Calculated properties

When a Si-for-Hf substitution adjacent to a Ti-for-Hf substitution (SiHf–TiHf) in ferroelectric orthorhombic HfO2 (charge -3, spin 3/2, about C1 symmetry, nucleus: O with 3 Hf at 2.07 to 2.18 Å, 4.56 Å from the atom with the most spin) is calculated with HSE06 (remark: a state with opposed spins is lower; the ground state is unsure; the electron may be partly the host's own), the principal component of A(¹⁷O) with the smallest absolute value is -6.68 MHz, the intermediate-magnitude principal value of the ¹⁷O hyperfine tensor is -6.83 MHz, the ¹⁷O A-tensor eigenvalue of largest magnitude is -9.97 MHz and the core-polarisation term of the isotropic ¹⁷O HFCC is 0.65 MHz.

We ran HSE06 on a C-for-O substitution adjacent to a Ca-for-Zr substitution (CO–CaZr) in monoclinic ZrO2 (P21/c) (charge -1, spin 1/2, on the O site with 3 Zr at a mean 2.09 Å, about C1 symmetry, nucleus: O with 3 Zr at 2.04 to 2.16 Å, 2.74 Å from the atom with the most spin) and found that its principal component of A(¹⁷O) with the smallest absolute value is -4.20 MHz, its intermediate-magnitude principal value of the ¹⁷O hyperfine tensor is -4.61 MHz, its ¹⁷O A-tensor eigenvalue of largest magnitude is -15.8 MHz and its core-polarisation term of the isotropic ¹⁷O HFCC is 2.88 MHz.

We ran HSE06 on an Y-for-Zr substitution (YZr) in HfZrO4 (Pc) (polar orthorhombic phase, Hf and Zr in alternate (001) planes, charge +1, spin 1, about C1 symmetry, nucleus: O with 2 Hf at 2.11 to 2.15 Å, 1 O at 2.34 Å and 1 Y at 2.39 Å, 2.95 Å from the atom with the most spin) (remark: a lower, rearranged state exists) and found that its principal component of A(¹⁷O) with the smallest absolute value is 21.9 MHz, its intermediate-magnitude principal value of the ¹⁷O hyperfine tensor is 22.8 MHz, its ¹⁷O A-tensor eigenvalue of largest magnitude is -123 MHz and its core-polarisation term of the isotropic ¹⁷O HFCC is 41.4 MHz.

We ran HSE06 on Hf on Si's site next to Mg on Si's site in alpha-quartz SiO2 (P3221) (charge -1, spin 1/2, about C1 symmetry, nucleus: O with 1 Si at 1.58 Å and 1 Mg at 1.88 Å, 2.41 Å from the atom with the most spin) (remark: HSE06, which gave the structure, may spread the hole too far) and found that its principal component of A(¹⁷O) with the smallest absolute value is -12.2 MHz, its intermediate-magnitude principal value of the ¹⁷O hyperfine tensor is -12.8 MHz, its ¹⁷O A-tensor eigenvalue of largest magnitude is -103 MHz and its core-polarisation term of the isotropic ¹⁷O HFCC is 25.1 MHz.